First-principles data

[r2SCAN+rVV10] shorted FeCAP made of (001)-oriented Pca21 Hf0.5Zr0.5O2 and (111)-oriented, titanium-terminated TiN electrodes, 8 cation planes thick, ordered alloy, rock-salt TiN strained to fit the film, single domain, polarization counted from cubic fluorite, with Sn in place of all the outermost cations at its top interface, polarized away from the top interface (remark: not checked against measurements; an interface reacted; the film became distorted at an interface): zero-field surface-normal polarization of the local structure at mid-thickness (cubic fluorite taken as P = 0) = 28.5 μC/cm², displacement field D in the middle of the film = 23.4 μC/cm², εzz at the film center (relative to bulk at the same in-plane lattice) = 0.6 %